First-principles data

rev-vdW-DF2 gives the reaction Mo(C2H5)Br3* → Mo(C2H4)Br3* + H* on Mo(110) (remark: this method puts whole depositions too far uphill) a surface reaction energy ΔE, each adsorbate in its own cell of -0.81 eV.
RPBE//r2SCAN+rVV10 gives the reaction SiH2Cl* → SiH2* + Cl* (further dissociation; following SiH2Cl2 → SiH2Cl* + Cl*; the grafted Si is bonded to three Rh of the surface) on Rh(111) surface, no adsorbates or surface termination groups (lateral cell area of 0.99 nm²) (remark: not checked against measurements; its electronic state is in doubt; r2SCAN+rVV10's magnetism here may be an artefact) a net energy change on reaction, ΔE of -0.28 eV.
rev-vdW-DF2//r2SCAN+rVV10 gives the reaction benzaldehyde → benzaldehyde* (bound by its C and its O) on a-Al2O3 (7.2 OH/nm²) (slab cell with a surface area of 1.11 nm²) (remark: not checked against measurements; one patch of a glass that a learned potential made; the product is barely a minimum; the slab has a lower form) an E(adsorbed products) − E(separated reactants) of -0.11 eV.
HSE06-D3(BJ)//r2SCAN+rVV10 gives the reaction N-H* + Ru(C6H6)(chd) → N-Ru(chd)(C6H6·H)* (Ru(C6H6)(chd) = (benzene)(1,3-cyclohexadiene)ruthenium) on amorphous Si3N4 with 4.3 NH2 and 4.3 NH per nm² (1.16 nm² cell) (remark: not checked against measurements; its edge-sharing tetrahedra may be unusually reactive; one patch of a glass that a learned potential made; the slab has a lower form) a reaction energy from the separated reactants to the adsorbed products, with the surface annealed of 0.61 eV.
rev-vdW-DF2 predicts that the reaction Al(C2H5)2(Cp)* → Al(C2H5)2* + (Cp)* on Al-terminated θ-CuAl2(001) (remark: this method puts whole depositions too far uphill) has a surface reaction energy ΔE, each adsorbate in its own cell of -0.31 eV.
rev-vdW-DF2 gives the reaction SiCl3I* → SiCl3* + I* on Si-terminated Mo3Si(110) (remark: not checked against measurements; an adsorbed state has a lower form, perhaps behind a barrier) a surface reaction energy ΔE, each adsorbate in its own cell of -1.45 eV.
optB88-vdW//rev-vdW-DF2 gives decomposition of surface-bound CN into carbon and N adatoms on Co(0001) (remark: not checked against measurements) a surface reaction energy ΔE, each adsorbate in its own cell of 0.25 eV.
optB88-vdW//rev-vdW-DF2 predicts that the reaction Co(Me-amd)* + H* → Co* + HMe-amd* on Co/Si-terminated CoSi(100) (HMe-amd: N,N'-dimethylacetamidine, Me-amd: N,N'-dimethylacetamidinate) (remark: this method puts whole depositions too far uphill) has a surface reaction energy ΔE, each adsorbate in its own cell of 0.82 eV.
r2SCAN+rVV10 predicts that the reaction [C5H9O2]* + HfCl4 → Cl* + [C5H9O2]HfCl3 at a full inhibitor layer of pivalic acid (bound by tBuCOOH + OH* → C5H9O2* + H2O; 2.8 per nm²) on amorphous SiO2 with 4.1 OH per nm² (1.45 nm² cell) (remark: not checked against measurements; one patch of a glass that a learned potential made; the slab has a lower form) has an E(adsorbed products) − E(separated reactants) of -0.63 eV and a ΔE_r for non-interacting reactants going to non-interacting products of 0.26 eV.
r2SCAN+rVV10//rev-vdW-DF2 gives the reaction Ni(CH2CHCH2)* + H* → Ni* + CH3CHCH2* on Al/Ni-terminated NiAl(110) (remark: this method puts whole depositions too far uphill) a surface reaction energy ΔE, each adsorbate in its own cell of 0.91 eV.
r2SCAN+rVV10 gives the reaction O-H* + Ru(EtCp)2 → O-Ru(EtCp)* + EtCpH (Ru(EtCp)2 = bis(ethylcyclopentadienyl)ruthenium) at a full inhibitor layer of acetic acid (bound by AcOH + OH* → C2H3O2* + H2O; 3.9 per nm²), less one molecule per cell, on a-Ta2O5 (4.7 OH/nm²) (slab cell with a surface area of 1.27 nm²) (remark: not checked against measurements; one patch of a glass that a learned potential made; other bonds change too; the slab has a lower form) an E(adsorbed products) − E(separated reactants) of 0.12 eV and a ΔE_r for non-interacting reactants going to non-interacting products of 1.39 eV.
optB88-vdW//rev-vdW-DF2 predicts that cleavage of iodine from surface-bound SiFI2, with SiFI and I both staying adsorbed, on NiSi2(111) terminated by silicon (remark: not checked against measurements) has a surface reaction energy ΔE, each adsorbate in its own cell of -0.04 eV.
optB88-vdW//r2SCAN+rVV10 gives the reaction HfCp(NMe2)3 → C11H22HfN3* + H* (by C-H scission; HfCp(NMe2)3 = (cyclopentadienyl)tris(dimethylamido)hafnium) at a full inhibitor layer of benzenethiol (bound by PhSH → C6H5* + S* + ½ H2; 2.0 per nm²) on bare (110) face of tungsten (slab cell with a surface area of 1.48 nm²) (remark: not checked against measurements; a product has no bond to the surface, and might desorb) an E(adsorbed products) − E(separated reactants) of -0.64 eV.
RPBE//rev-vdW-DF2 gives the reaction cyclo[CH(Si)CHCHCHCH]* → (Cp)* + Si* on Si-terminated C54-TiSi2(111) (remark: not checked against measurements; the surface itself rearranges) a surface reaction energy ΔE, each adsorbate in its own cell of -0.31 eV.
RPBE//rev-vdW-DF2 predicts that the reaction CCHCCHCHO* + O* → CCHCCHCO* + OH* on the Ru(0001) surface (remark: not checked against measurements) has a surface reaction energy ΔE, each adsorbate in its own cell of 0.38 eV.
rev-vdW-DF2 on r2SCAN+rVV10 geometries predicts that the reaction Si-C + HF → Si-F + H-C of one molecule with one Si-C bond in hydrogenated amorphous silicon carbonitride (SiCN:H) with 21% H (modelled as Si46N32C26H28) (lowest found in a search over such bonds) (remark: the same calculation in r2SCAN+rVV10 missed its lab check on reaction energies; the glass is a bond-switching model; this glass's gap and easiest reactions may be those of defects) has a product-state energy with the free molecule plus empty glass as the zero of energy (negative = more stable) of -2.10 eV.